Simulation summary

When Cr2C [I4/mcm] (on the lattice of Cr2B) is calculated with PBEsol, the electronic density of states near the Fermi level (within about 0.2 eV) is 0.879 states/eV per atom.